First-principles data

Formula, Space group, Functional, DOS within ~0.4 eV of E_F [states/eV per atom]
Sc5Ta5Ge6, "Pm, no. 6", r²SCAN+D3(BJ), 0.572